Q: What does r2SCAN+rVV10 give for Ba2(ClO2)4·7H2O [#15]?
A: The nearest neighbours (H–O) is 0.97 Å, the nearest neighbours (Cl–O) is 1.57 Å and the nearest neighbours (Ba–O) is 2.75 Å.

Q: What does HSE06 hybrid DFT give for RbCuPuS3 [#63]?
A: The calculated least direct gap is 1.56 eV.

Q: What does r2SCAN meta-GGA give for HoNiAl [#189]?
A: The absorption of a small sphere in water (400 to 700 nm) is 15 μm²/μm³ and the absorption of a small sphere in water (700 to 1350 nm) is 6.9 μm²/μm³.

Task: estimate the r2SCAN meta-GGA result for Pu2Pt4GaSi3 [#115].
Answer: states at Fermi level with spin-orbit coupling 0.72 per eV per atom